Within r²SCAN, orthorhombic Ta14WIr (Cmmm) is found to have a N(EF) with SOC of 0.91 per eV per atom and a cohesive energy with SOC of 7.59 eV/atom.

Within r²SCAN, orthorhombic FePtAl (Cmcm) is found to have a N(EF) with SOC of 0.37 per eV per atom and a cohesive energy with SOC of 5.09 eV/atom.

orthorhombic YPt5Ga2 (Immm) was studied in r²SCAN, where its N(EF) with SOC equals 0.39 per eV per atom.

monoclinic U3Np2P2 (C2/m) was studied in r²SCAN, where its N(EF) with SOC equals 1.41 per eV per atom.

Within r²SCAN, triclinic Pd8BiSb2 (P-1) is found to have a N(EF) with SOC of 0.29 per eV per atom.

Within r2SCAN+rVV10, Tm2Te5 (Cmcm) is found to have a N(EF) with SOC of 0.16 per eV per atom.

Within r²SCAN, tetragonal Sc5Rh4Au (P4/mmm) is found to have a N(EF) with SOC of 0.33 per eV per atom.

Within r²SCAN, tetragonal WNi12Zn3 (P4/mmm) is found to have a N(EF) with SOC of 0.59 per eV per atom and a cohesive energy with SOC of 4.29 eV/atom.

Within r²SCAN, orthorhombic V2RuIr (Cmcm) is found to have a N(EF) with SOC of 0.47 per eV per atom and a cohesive energy with SOC of 5.91 eV/atom.

tetragonal Pd5CuSb (P4/mmm) was studied in r²SCAN, where its N(EF) with SOC equals 0.52 per eV per atom.

K2Cu3US5 (Cmcm) was studied in r²SCAN, where its N(EF) with SOC equals 0.31 per eV per atom.

cubic Ta3Cu2N (P4132) was studied in r²SCAN, where its N(EF) with SOC equals 0.63 per eV per atom and its cohesive energy with SOC equals 6.34 eV/atom.